Simulation summary

When Ga7AlTe2Se6 in P3m1 (+2% [1-100] uniaxial strain) is calculated with GLLB-SC, the harmonic mean of the directional hole effective masses is 0.343 m₀.